[r2SCAN] Ga substituting for Hf near the a-HfO2/a-InGa3Zn2O8 interface, layer: amorphous HfO2, distance from interface 2: 0.8 Å, bonded atoms: 6 O (remark: one site in one model; shallow levels aren't counted): thermodynamically stable charge state with E_F at the valence band maximum of amorphous InGa3Zn2O8 = 1 e, thermodynamically stable charge state for E_F at the a-InGa3Zn2O8 CBM = -1 e